Calculated properties

intermetallic Os2Al3 [#139], unsupported nanowire of diameter 1.06 nm with its axis along [100], made, 20 atoms per repeat, as Al12Os8 by RPBE on rescaled r²SCAN geometries (remark: functionals differ widely on its moments) -> maximum atomic magnetic moment 0.55 μ_B, lowest signed atom-resolved magnetic moment (positive along the largest moment) -0.01 μ_B, net magnetic moment per 20-atom cell (sum of atomic moments) 0.94 μ_B
titanium [#194], freestanding (10-10) thin film (t = 0.51 nm), 4 atomic layers, both faces Ti-terminated and cut 0.85 Å above the next layer by PBEsol on rescaled r²SCAN geometries (remark: a lower magnetic state may have been missed; functionals differ widely on its moments) -> maximum atomic magnetic moment 0.34 μ_B, lowest signed atom-resolved magnetic moment (positive along the largest moment) -0.01 μ_B, net magnetic moment per 4-atom cell (sum of atomic moments) 0.66 μ_B
intermetallic Al3Hf [#139], freestanding (112) thin film (t = 0.23 nm), D022 structure, 1 atomic layer by PBEsol on rescaled r²SCAN geometries (remark: the relaxation wasn't fully converged; functionals differ widely on its moments) -> maximum atomic magnetic moment 0.00 μ_B
titanium disilicide [#70], freestanding (001) thin film (t = 2.98 nm), with a the shortest axis and c the longest, 14 atomic layers, with 5.1 N atoms/nm² adsorbed in an ordered layer on the top face by PBEsol on rescaled r²SCAN geometries (remark: functionals differ widely on its moments) -> maximum atomic magnetic moment 0.00 μ_B
potassium tantalate [#221], cleavage along the (100) plane, cubic perovskite structure, cut between atomic planes 2.00 Å apart, with K and O outermost on one side and Ta and O on the other by DFT-r2SCAN -> largest magnetic moment on any atom after rigid separation by 1.9 Å 0.14 μ_B, largest magnetic moment on any atom after rigid separation by 2.6 Å 0.20 μ_B, largest magnetic moment on any atom after rigid separation by 3.6 Å 0.22 μ_B
cobalt monosilicide [#198], freestanding (100) thin film (t = 1.75 nm), 32 atomic layers, both faces Co/Si-terminated and cut 0.87 Å above the next Co/Si layer, with 5.2 N atoms/nm² adsorbed in an ordered layer on the top face by PBEsol on rescaled r²SCAN geometries (remark: functionals differ widely on its moments) -> maximum atomic magnetic moment 0.26 μ_B, lowest signed atom-resolved magnetic moment (positive along the largest moment) -0.04 μ_B, net magnetic moment per 33-atom cell (sum of atomic moments) 0.26 μ_B
nickel [#225], freestanding (111) thin film (t = 0.2 nm), 1 atomic layer by DFT-PBEsol -> maximum atomic magnetic moment 0.85 μ_B, net magnetic moment per 1-atom cell (sum of atomic moments) 0.85 μ_B
ruthenium silicide (Ru2Si) [#62], unsupported nanowire of diameter 0.61 nm with its axis along [100], made, 12 atoms per repeat, as Ru8Si4 by PBEsol on rescaled r²SCAN geometries (remark: functionals differ widely on its moments) -> maximum atomic magnetic moment 0.55 μ_B, lowest signed atom-resolved magnetic moment (positive along the largest moment) -0.55 μ_B, net magnetic moment per 12-atom cell (sum of atomic moments) 0.00 μ_B
Mo [Im-3m], cleavage through a sheet of Mg on Mo sites in the (100) plane, 2.52 Mg per nm² or 1 per 4 primitive cells of the plane, neutral cell, cut between atomic planes 1.58 Å apart by DFT-r2SCAN (remark: r2SCAN probably overstates the clean faces' magnetism) -> largest magnetic moment on any atom after rigid separation by 2.2 Å 1.00 μ_B, largest magnetic moment on any atom after complete rigid separation 1.11 μ_B
Ru2Al3 [I4/mmm], free-standing 0.44 nm thick (110) film, 2 atomic layers by PBEsol on rescaled r²SCAN geometries (remark: functionals differ widely on its moments) -> maximum atomic magnetic moment 0.00 μ_B
niobium [#229], freestanding (110) thin film (t = 1.17 nm), 5 atomic layers, with 6.4 N atoms/nm² adsorbed in an ordered layer on the top face by RPBE on rescaled r²SCAN geometries (remark: functionals differ widely on its moments) -> maximum atomic magnetic moment 0.00 μ_B
germanium [#227], cleavage along the (100) plane, cut between atomic planes 1.42 Å apart by DFT-r2SCAN -> largest magnetic moment on any atom after rigid separation by 2.6 Å 0.11 μ_B, largest magnetic moment on any atom after rigid separation by 3.6 Å 0.12 μ_B, largest magnetic moment on any atom after complete rigid separation 0.12 μ_B
titanium trialuminide [#139], freestanding (112) thin film (t = 1.37 nm), D022 structure, 6 atomic layers by DFT-r2SCAN (remark: magnetic here, unlike the bulk, perhaps spuriously; functionals differ widely on its moments) -> maximum atomic magnetic moment 0.73 μ_B, lowest signed atom-resolved magnetic moment (positive along the largest moment) -0.03 μ_B, net magnetic moment per 24-atom cell (sum of atomic moments) 1.52 μ_B
ditantalum nitride [#164], freestanding (10-10) thin film (t = 1.24 nm), 14 atomic layers, both faces Ta-terminated and cut 0.89 Å above the next Ta layer by PBEsol on rescaled r²SCAN geometries (remark: functionals differ widely on its moments) -> maximum atomic magnetic moment 0.00 μ_B
vanadium disilicide [#180], freestanding (10-11) thin film (t = 0.74 nm), 16 atomic layers, both faces Si-terminated and cut 0.60 Å above the next Si layer by PBEsol on rescaled r²SCAN geometries (remark: functionals differ widely on its moments) -> maximum atomic magnetic moment 0.00 μ_B
aluminum nitride [#186], brittle cleavage along a (10-10) sheet of Sn solutes occupying Al lattice sites, wurtzite structure, 1.62 Sn per nm² or 1 per 4 primitive cells of the plane, neutral cell, cut between atomic planes 1.79 Å apart, with Al and N outermost on both sides by DFT-r2SCAN -> largest magnetic moment on any atom after complete rigid separation 0.23 μ_B
niobium phosphide [#109], unsupported nanowire of diameter 1.58 nm with its axis along [110], made, 58 atoms per repeat, as Nb29P29 by PBEsol on rescaled r²SCAN geometries (remark: partly reconstructed from the ideal cut; functionals differ widely on its moments) -> maximum atomic magnetic moment 0.52 μ_B, lowest signed atom-resolved magnetic moment (positive along the largest moment) -0.02 μ_B, net magnetic moment per 58-atom cell (sum of atomic moments) 1.55 μ_B
cobalt [#225], unsupported nanowire of diameter 0.47 nm with its axis along [111], made, 10 atoms per repeat by r²SCAN on rescaled PBEsol geometries (remark: partly reconstructed from the ideal cut; a lower magnetic state may have been missed; the density wasn't fully converged) -> maximum atomic magnetic moment 2.02 μ_B, lowest signed atom-resolved magnetic moment (positive along the largest moment) 1.98 μ_B, net magnetic moment per 10-atom cell (sum of atomic moments) 20.02 μ_B
tantalum nitride [#187], brittle cleavage along a (10-10) sheet of Al solutes occupying Ta lattice sites, WC-type structure, 2.95 Al per nm² or 1 per 4 primitive cells of the plane, neutral cell, cut between atomic planes 1.70 Å apart, with N outermost on one side and Ta on the other by DFT-r2SCAN (remark: r2SCAN probably overstates the clean faces' magnetism) -> largest magnetic moment on any atom after rigid separation by 0.45 Å 0.38 μ_B, largest magnetic moment on any atom after rigid separation by 0.5 Å 0.39 μ_B, largest magnetic moment on any atom after rigid separation by 0.65 Å 0.41 μ_B, largest magnetic moment on any atom after rigid separation by 1.4 Å 0.46 μ_B, largest magnetic moment on any atom after rigid separation by 2.2 Å 0.57 μ_B, largest magnetic moment on any atom after complete rigid separation 0.48 μ_B